First-principles data

Q: What does r2SCAN give for an O atom (bonded to 3 In and 1 Ga; 3.53 Å from the defect) at interstitial H (charge +1; as a hydroxyl; nearest metals Ga at 2.5 Å, Zn at 2.7 Å, In at 2.9 Å, Ga at 3.0 Å and In at 3.0 Å) in InGaZnO4 in a low-density amorphous state at 5.24 g/cm³ (remark: such values missed their lab check; a learned potential made the glass)?
A: The quadrupole coupling C_Q of ¹⁷O is -2.63 MHz and the field-gradient asymmetry η is 0.67.